DFT results

[r²SCAN ΔSCF on HSE06 geometries] HfO2/SiO2 on (001) Si0.75Ge0.25 coherently strained to silicon, Si atom (bonded to 3 Si at 2.33 to 2.38 Å and 1 Ge at 2.43 Å; 3.0 Å into the Si0.75Ge0.25 from the Si0.75Ge0.25/SiO2 interface at the channel's upper face) in a stack (remark: atoms' shifts narrowly missed their lab check; one small model of the interface; the alloy is an ordered stand-in; the frozen core made Si's shifts 12% too large in test molecules): Si 2p CLS vs. mean BE inside Si0.75Ge0.25 = 0.21 eV
[RPBE on rescaled r²SCAN geometries] copper dialuminide [No. 140], V_Al–O complex (remark: not checked against measurements): base-10 logarithm of the number of vacancies per host atom needed to bind half of the oxygen atoms at 100 °C = -5.7, base-10 logarithm of the number of vacancies per host atom needed to bind half of the oxygen atoms at 400 °C = -3.5, base-10 logarithm of the number of vacancies per host atom needed to bind half of the oxygen atoms at 800 °C = -2.5
[binary-encounter-Bethe (BEB) theory on Hartree-Fock orbitals with an ωB97M-V threshold] gaseous InH2(NMe3), name: dihydrido(trimethylamine)indium (remark: not checked against measurements): rate coefficient for ionization by electron impact (Maxwell–Boltzmann distribution, k_BT_e = 2 eV) = 1.3e-15 m³/s, rate coefficient for ionization by electron impact (Maxwell–Boltzmann distribution, k_BT_e = 3 eV) = 6.2e-15 m³/s, rate coefficient for ionization by electron impact (Maxwell–Boltzmann distribution, k_BT_e = 5 eV) = 2.8e-14 m³/s, rate coefficient for ionization by electron impact (Maxwell–Boltzmann distribution, k_BT_e = 10 eV) = 1.2e-13 m³/s
[LDA on PBEsol geometries] scandium monosilicide [No. 63], Si randomly substituted for Sc, 12% of Sc sites, equivalent to 6.2 per 100 total lattice sites (remark: many defects may have changed form on relaxing): electronic density of states at the Fermi energy, N(E_F) = 0.54 states/(eV atom)
[RPBE] TaN [P-6m2], WC-type structure, under a constant hydrostatic tension of 2 GPa, in shear on (0001) along [1-100], other stresses relaxed, stress and strain counted from the hydrostatic state: τ_true(γ = 15.1%) = 24.1 GPa, τ_true(γ = 16.3%) = 23.7 GPa, τ_true(γ = 17.5%) = 23.2 GPa
[HSE06 on r²SCAN geometries] In-Ga-Zn oxide (amorphous, 1:3:2 metal atomic ratio), Zn atom (bonded to 4 O; 3.80 Å from the defect) at an O vacancy (charge +2; the missing O was bonded to 1 In, 1 Ga and 1 Zn; nearest metals Zn at 2.4 Å, In at 2.5 Å, Ga at 2.8 Å, Zn at 3.1 Å and Zn at 3.3 Å) (remark: such values missed their lab check; a learned potential made the glass): ⁶⁷Zn quadrupole coupling C_Q (eQV_zz/h) = -17.6 MHz
[HSE06 (relaxed in HSE06)] substitutional nitrogen impurity (N_O) in amorphous In-Ga-Zn-O of composition In:Ga:Zn = 5:1:6, O site originally coordinated by two Zn at 2.02 and 2.03 Å and two In at 2.17 and 2.19 Å (remark: a learned potential made the glass; not checked against measurements, and a related check on crystals missed; the RPA puts such levels lower in energy; one site in one model): (-/+) CTL below the CBM = 0.40 eV
[LC-ωPBE-D3(BJ)/SMD//B3LYP-D4] acidic hydrolysis of SiCl2(OH)-Cl with H3O⁺ in aqueous solution (Si–Cl bond scission), 3 extra explicit H2O, [etchant] = 1 M, associative pathway (remark: this method missed its lab check; the change with temperature is unreliable; probably too high, as the hydronium must stay beside the bond): log10(k_Eyring/s⁻¹) per bond at 80 °C with 1 mol/L etchant = 0.1, log10(k_Eyring/s⁻¹) per bond at 160 °C with 1 mol/L etchant = 0.4
[ωB97M-V//ωB97X-D3(BJ)] gaseous ScCl2(OMe), name: dichloro(methoxo)scandium: Sc(3d) character of the attached electron's orbital at the anion's equilibrium geometry = 55 %, Sc(4s) character of the attached electron's orbital at the anion's equilibrium geometry = 30 %, proportion of the added electron's orbital lying outside the occupied shells of the free atoms at the optimized anion geometry = 15 %, root-mean-square radius of the excess electron's orbital at the optimized anion geometry = 1.8 Å
[RPBE on r²SCAN+rVV10 geometries] individual Na atom on free-standing graphene with a pore-6 defect (six atoms of one ring removed), its 6 edge atoms each decorated with a single F (remark: the same calculation in r2SCAN+rVV10 missed its lab check): maximum binding energy over all sites, relative to the free atom (positive = bound) = 1.04 eV, saddle-point energy for permeation relative to the free atom = -0.66 eV, energy at the most stable site relative to an adatom on the pristine sheet = -0.60 eV, transition-state energy of through-layer migration, adatom on the pristine layer as reference = -0.22 eV
[HSE06 ΔSCF on r²SCAN+rVV10 geometries] bare Si(100), with buckled dimers (p(2×2)), O atom (in C2H5O; bonded to C, and to Si of the surface) of reacted Si(OEt)4 (split into C6H15O3Si (on Si) and C2H5O (on Si)), coverage 0.85 per nm² (remark: its lab check passed, but had no case like this; other products may be lower): O 1s core-level binding energy (CLBE, from the surface's pre-adsorption vacuum level, aligned to one measured peak) = 536.63 eV
[PBEsol on r²SCAN+rVV10 geometries] free-standing (112)-oriented anatase TiO2 film (I41/amd, 3 cation layers thick), bare surfaces (remark: not checked against measurements): surface formation energy (mean of both faces) = 0.84 J m-2, magnitude of the vacuum-level offset between the two faces = 0.00 eV